compound	space group	method	remark	highest Γ-point phonon frequency [1/cm]
Pb7Sn	P3m1	PBE	without LO-TO splitting	131